Compound; Space group; Method; Result
YPt4Zn2Al; R-3m; r²SCAN; "nearest-neighbour bond length d(Pt–Al) 2.44 Å; nearest-neighbour bond length d(Pt–Zn) 2.54 Å; nearest-neighbour bond length d(Y–Pt) 2.98 Å"
Ag₂CuF₆; P2₁/c, #14; r²SCAN+U; "nearest-neighbour bond length d(Cu–F) 1.91 Å; nearest-neighbour bond length d(Ag–F) 2.08 Å"
ZnAt₂O₆; P2₁, #4; r²SCAN; "nearest-neighbour bond length d(At–O) 1.96 Å; nearest-neighbour bond length d(Zn–O) 2.02 Å"
Mn₃Co; P4/mmm, #123; r²SCAN; "nearest-neighbour bond length d(Mn–Co) 2.52 Å; d_NN(Mn–Mn) 2.62 Å"
V₂NiGe; P4/mmm, #123; r²SCAN; "nearest-neighbour bond length d(Ni–Ge) 2.53 Å; d_NN(V–V) 2.53 Å"
Cs2Ce2SnS6; C2/m; r²SCAN+rVV10; "nearest-neighbour bond length d(Ce–S) 2.74 Å; nearest-neighbour bond length d(Sn–S) 2.86 Å; nearest-neighbour bond length d(Cs–S) 3.50 Å"
Sc5Co2Pd; I4/mcm; r²SCAN; "d_NN(Co–Co) 2.20 Å; nearest-neighbour bond length d(Sc–Co) 2.68 Å; nearest-neighbour bond length d(Sc–Pd) 2.87 Å"
NiAu7; Fm-3m; r²SCAN; "d_NN(Au–Au) 2.87 Å; nearest-neighbour bond length d(Ni–Au) 2.87 Å"